{"compound": "Au2 Ba2 Zn1", "space_group": "Immm, #71", "system": "using the Ba2Rh2Zn cell parameters", "method": "r2SCAN+D3(BJ)-ATM", "density of electronic states g(E) within roughly 0.2 eV on either side of the Fermi level [states/eV per atom]": 0.498}
{"compound": "Pt3Sb", "space_group": "P63/mmc", "method": "PBEsol", "density of electronic states g(E) within roughly 0.2 eV on either side of the Fermi level [states/eV per atom]": 0.723}
{"compound": "Ti2ZnGa5", "space_group": "Cmmm", "method": "HISS+SOC", "density of electronic states g(E) within roughly 0.2 eV on either side of the Fermi level [states/eV per atom]": 0.374}
{"compound": "Mo1 N1", "space_group": "P63/mmc, #194", "system": "+1% [0001] uniaxial strain", "method": "r2SCAN+D3(BJ)", "density of electronic states g(E) within roughly 0.2 eV on either side of the Fermi level [states/eV per atom]": 0.348, "energy relative to the unstrained structure [meV atom⁻¹]": 2.014, "applied uniaxial stress (σ > 0 for tension) [GPa]": 6.610}